First-principles data

* ordered Ta₀.₁₂₅Nb₀.₈₇₅ (space group P4/mmm, No. 123): GGA-PBEsol volume 17.5 Å³/atom
* MnSnNi10 (space group C2/m): DFT-LDA (remark: doubtful: it includes the strain energy of another functional's geometry) formation energy -0.01 eV/atom
* ZnN6 (space group C2): r2SCAN+D3(BJ)-ATM calculated band gap 3.97 eV
* Ba2SbCl (space group R-3m): PET-OMAD-S (machine-learned potential) formation energy -1.61 eV/atom
* BaSrN2Cl (space group P-1): PET-OMAD-S (machine-learned potential) transverse speed of sound in a polycrystal 2.219 km/s, elastic Debye temperature 266.8 K
* AgInGa4Te3SSe4 (space group Cm): r2SCAN+D4 formation energy -0.52 eV/atom
* Zr₃S₅Se (space group Cm, No. 8): DFT-LDA (remark: doubtful: it includes the strain energy of another functional's geometry) formation energy -1.61 eV/atom
* BaSr₃SbBr₅ (space group Imm2, No. 44), (010) in-plane biaxial strain of -0.8%: DSH calculated band gap 2.90 eV